r2SCAN gives a substitutional B impurity at the C site ($\mathrm{B_{C}}$) (site 5 of 6) in C6 Si3 Ta2 Ti1 in P3m1 (1 of 18 replaced) a lattice parameter along the a axis of 3.233 angstrom, a unit cell dimension c of 16.15 angstrom, a ⟨d$_{NN}$⟩ (dopant site, 4-fold coordination) of 2.044 angstrom and a volume change per atom of 0.975 %.
rev-vdW-DF2 predicts that ordered Sb$_2$S$_{1.5}$Se$_{1.5}$ in Pmc2$_1$ has a m$_e$* of 0.39 m₀.